First-principles data

Within LDA, Si2CGe(100) surface (space group #42) (12.2 Å thick layer) is found to have a CBM depth below vacuum of 4.19 eV.